At the PET-MAD-S 1.6 (machine-learned potential) level, VBaAsO6 (space group P312, trigonal) shows a bulk elastic modulus of 109 GPa. According to HSE06, TiTaNiGa5 (space group P4/mmm) has a computed energy band gap of 0.00 eV. According to PBEsol+DMFT, ordered SrRhGe0.5Si0.5 (space group P4mm, tetragonal) has a largest lasting magnetic moment of any d shell in the paramagnetic regime of 0.000 Bohr magnetons, a largest instantaneous d-shell moment m_inst of 1.146 Bohr magnetons and a quasi-particle mass in units of the bare band mass of 1.023. At the TM level, VHfS4 (space group C2/m, monoclinic) (using the HfSnS4 cell parameters) shows a magnetic moment per atom of 0.17 Bohr magnetons per atom. At the HSE06 level, PbCdSnTe3 (space group P3m1) shows a heat of formation of -0.37 eV/atom. At the HSE06 level, Zn3BeS4 (space group P-43m, cubic) shows a heat of formation of -0.98 eV/atom. According to PBEsol, ordered Cu2Zn0.5Cd0.5GeSSe3 (space group Cm, monoclinic) has a volume per atom of 21.3 Å³/atom. At the r2SCAN level, Mo2VTi2 (space group R-3m, rhombohedral) shows a volume per atom of 15.4 Å³/atom. According to HLE17, PuTl2Cl6 (space group P-3m1, trigonal) has a magnetic moment per atom of 0.44 Bohr magnetons per atom. At the LDA level, Bi2Sb4SeTe8 (space group P3m1) (+4.5% shear strain between [1-100] and [11-20]) (remark: doubtful: the gap is so narrow that the bands may be crossed or inverted) shows a computed energy band gap of 0.14 eV. At the MACE-MPA-0 (machine-learned potential) level, AgAuPt7Pd2 (space group Cm, monoclinic) (-0.5% equibiaxial strain in (010)) shows a strain energy per atom of 0.370 meV per atom and a direction-averaged in-plane stress σ_ip (positive for tension) of -0.771 GPa. According to SevenNet-0 (machine-learned potential), rhombohedral perovskite CuLaO3 (+1% biaxial strain in (0001), no Poisson relaxation) has a strain energy per atom of 2.459 meV per atom and a direction-averaged in-plane stress σ_ip (positive for tension) of 3.294 GPa.